With RPBE + defect scattering theory, we obtain for the S_W defect in W in #229 (remark: spin-orbit coupling would change it) a Δρ0/c in the dilute limit of 9.67 μΩ cm per at.%.

With r²SCAN + defect scattering theory, we obtain for the Y_Mo defect in Mo in #229 a Δρ0/c in the dilute limit of 3.10 μΩ cm per at.%.